DFT results

compound & space group & system & expt. & functional & result \\
\hline
Zr3CN2 & Immm & - & - & PBE & E_form -1.53 eV per atom \\
CoNi4Al5 & P4/m, no. 83 & - & - & MACE-MPA-0 (machine-learned potential) & incompressibility 174 GPa \\
WN & P63mc, no. 186 & (10-10) slab, film 10.0 angstroms in thickness & WN (phase not stated): work function = 5 eV & PBE & E_vac − EF 4.71 eV \\
SiC7 & P-43m, no. 215 & - & - & PET-OMat-S (machine-learned potential) & volume per atom 6.9 Å^3/atom \\